First-principles data

compound	case	theory	remark	⁶⁹Ga Fermi-contact hyperfine constant [MHz]	smallest-magnitude principal value of the ⁶⁹Ga hyperfine tensor [MHz]	intermediate-magnitude ⁶⁹Ga A-tensor principal component [MHz]	principal ⁶⁹Ga HFCC (largest in magnitude) [MHz]
amorphous oxide of Ga and Zn in the atomic ratio 5:1	Ga atom (neighbours O at 1.84, 1.87 and 1.92 Å; nearest metal Ga at 2.98 Å; 1.61 Å from the defect) with the most spin in its sphere at an O vacancy (charge +1; the missing O was bonded to 2 Ga and 1 Zn; nearest metals Ga at 1.6 Å, Zn at 2.0 Å, Ga at 2.5 Å, Ga at 2.8 Å and Ga at 3.2 Å)	r2SCAN	not checked against measurements; a learned potential made the glass; this method's Ga and In couplings were 30 to 70% too small in two measured radicals; the isotropic part lacks core polarization; this form is never the stable one in HSE06	2942	2863	2865	3098
am-Ga₂O₃	Ga atom (neighbours O at 1.88, 1.91, 1.95, 1.95 and 2.06 Å; nearest metal Ga at 2.87 Å; 3.17 Å from the defect) at interstitial H (charge 0; as unbonded H; nearest metals Ga at 2.6 Å, Ga at 2.9 Å, Ga at 2.9 Å, Ga at 2.9 Å and Ga at 3.0 Å)	HSE06 on r2SCAN geometries	a learned potential made the glass; the structure isn't a minimum in HSE06; this method's Ga and In couplings were 30 to 70% too small in two measured radicals; the isotropic part lacks core polarization; this form is never the stable one in HSE06	-8.6	-8.1	-8.8	-8.9